Simulation summary

HSE06@PBE predicts that CsInCl2 (Cmcm) has a calculated band gap of 2.7 eV.
PBE0 gives CsVBr3 (P63/mmc) (spins ferromagnetic) a calculated band gap of 3.8 eV.
DFT (PBEsol) predicts that trigonal Fe2PdMn (P3m1, trigonal) (remark: not the ground state; doubtful) has a calculated band gap of 0.0 eV.
WC predicts that tetragonal YGa2AlN4 (P-42m, tetragonal) has a calculated band gap of 1.5 eV.
SCAN predicts that Mg6ZnO7 (R-3m) has a calculated band gap of 4.0 eV.
HSEsol predicts that tetragonal BaTaNO2 (P4/mmm, tetragonal) has a calculated band gap of 1.4 eV. Measurements on BaTaNO2 (Pm-3m) find an optical gap of 1.9 eV (powder, optical absorption edge).
GW (G0W0 from PBE) predicts that tetragonal BaTiO3 (P4mm, tetragonal) (+0.5% biaxial strain in the (100) plane) has a calculated band gap of 3.4 eV. When BaTiO3 (P4mm) is measured, the band gap is 3.2 eV (undoped).
LDA (VWN) predicts that orthorhombic SiGeO4 (Cmmm, orthorhombic) has a calculated band gap of 2.6 eV.
r2SCAN meta-GGA predicts that tetragonal Al2AsP (P-4m2, tetragonal) has a calculated band gap of 1.6 eV.
HSE06@PBE predicts that MgSiSb2 (Pna21) has a calculated band gap of 1.2 eV.
r2SCAN meta-GGA gives a sheet of HSnPO3 (+0.75% uniaxial strain in its plane, at right angles to a shortest lattice vector) a calculated band gap of 4.6 eV.
HSE06@PBE predicts that Zn2As3I (C2/c) (+1.5% uniaxial strain along [010], other dimensions held) has a calculated band gap of 1.5 eV.
HSE06@PBE predicts that tetragonal Au2ZnSiS4 (I-42m, tetragonal) has a calculated band gap of 1.3 eV.
DFT-LDA predicts that Ag2InSn (P-6m2) has a calculated band gap of 0.0 eV.
HSE06@PBE gives LaSb5O12 (R-3m) (+1.5% biaxial strain in the (0001) plane) a calculated band gap of 4.5 eV.
HSE06@PBE gives tetragonal HfZr3O8 (P-42m, tetragonal) a calculated band gap of 6.2 eV.
DFT (PBE) gives hexagonal ScTiInC (P-6m2, hexagonal) (+5.4% shear strain between [0001] and [11-20]) a calculated band gap of 0.0 eV.
LDA+U gives anatase TiO2 a calculated band gap of 2.6 eV. As measured, it has a band gap of 3.2 eV (anatase, bulk).
LDA+SOC gives trigonal InGaPAs (P3m1, trigonal) a calculated band gap of 0.0 eV.
TPSS predicts that monoclinic PtCo3Ge2Si2 (Pm, monoclinic) has a calculated band gap of 0.0 eV.
revPBE gives trigonal InAlN2 (P3m1, trigonal) a calculated band gap of 0.9 eV. Experimentally, Al0.5In0.5N (alloy, wurtzite, P63mc) has an optical gap of 2.56 eV (film, sputtered on sapphire, degenerate n-type 10^20-10^21 cm-3, Burstein-Moss shifted).
r2SCAN meta-GGA gives D019 MoCo3 a calculated band gap of 0.0 eV.
AM05 predicts that tetragonal CaZn2Pb2 (P4/nmm, tetragonal) has a calculated band gap of 0.0 eV.
HSE06@PBE gives rhombohedral Cd3SSe2 (R3, rhombohedral) (+3% biaxial strain in the (0001) plane, other dimensions held) a calculated band gap of 1.4 eV.